SnCdSe2, free-standing 2D crystal; WC; hole effective mass (harmonic mean over directions) 0.666 m_e
GeSi3O8 [No. 5]; r²SCAN; hole effective mass (harmonic mean over directions) 2.418 m_e
GeZr2O6 [No. 21], on the lattice of GeTi2O6; LDA (remark: doubtful); hole effective mass (harmonic mean over directions) 3.582 m_e
In2AlN3 [No. 164], +2.4% uniaxial strain along [11-20], other dimensions held; GGA-PBEsol (remark: doubtful); hole effective mass (harmonic mean over directions) 0.620 m_e
Ge2Si [Pmn21]; LDA; hole effective mass (harmonic mean over directions) 0.115 m_e
MgGeO2 [C2/m]; LDA; hole effective mass (harmonic mean over directions) 0.684 m_e
GeHfO4 [No. 187]; GGA-PBEsol (remark: doubtful); hole effective mass (harmonic mean over directions) 2.721 m_e
GaCdInO4 [No. 160]; r²SCAN; hole effective mass (harmonic mean over directions) 1.438 m_e
AlBN2 [No. 25]; rev-vdW-DF2; hole effective mass (harmonic mean over directions) 1.683 m_e
Cu2WS2Se2, free-standing 2D crystal, -1.6% biaxial strain in its plane; LDA; hole effective mass (harmonic mean over directions) 0.487 m_e
cesium bromide [No. 221], on the lattice of TlBr; optB86b-vdW; hole effective mass (harmonic mean over directions) 0.766 m_e
MgSnS3 [No. 1]; mBJ; hole effective mass (harmonic mean over directions) 1.271 m_e
GeSiS2Se2 [C2], +1% uniaxial strain along [001]; mBJ (remark: doubtful); hole effective mass (harmonic mean over directions) 1.263 m_e
In2Ga5P7 [No. 160], +3% uniaxial strain along [1-100]; GGA-PBEsol; hole effective mass (harmonic mean over directions) 0.216 m_e; strain energy 6.782 meV/atom; uniaxial stress (+ tensile, − compressive) 3.434 GPa
SnGe3Si2N8 [Pm]; GGA-PBEsol (remark: doubtful); hole effective mass (harmonic mean over directions) 1.647 m_e
CaSrSn2O6 [No. 123]; r²SCAN (remark: doubtful); hole effective mass (harmonic mean over directions) 1.039 m_e
Ba2ZrTiO6 [No. 123]; GGA-PBEsol; hole effective mass (harmonic mean over directions) 1.288 m_e
cubic spinel germanium nitride; GGA-PBE (remark: doubtful); hole effective mass (harmonic mean over directions) 0.972 m_e
GeSb2SeTe3, free-standing 2D crystal; GGA-PBE (remark: doubtful: the k-points may have missed a band edge, or a crossing of bands); hole effective mass (harmonic mean over directions) 1.742 m_e
GeSn3S5Se3 [No. 6], +0.8% biaxial strain in the (001) plane; PBE+D3(BJ) (remark: doubtful); hole effective mass (harmonic mean over directions) 0.715 m_e
titanium dioxide [No. 137], at 8 GPa; GGA-PBEsol (remark: doubtful); hole effective mass (harmonic mean over directions) 1.056 m_e [observed: TiO2 (anatase, I41/amd) at ambient pressure: hole mass 0.8 m_e]
LaLuAl2O6 [I-42m]; GGA-PBEsol; hole effective mass (harmonic mean over directions) 1.047 m_e
MgSiTa2O8 [No. 3]; GGA-PBEsol (remark: doubtful); hole effective mass (harmonic mean over directions) 1.826 m_e
La4Y2O9 [C2/m]; r²SCAN; hole effective mass (harmonic mean over directions) 1.990 m_e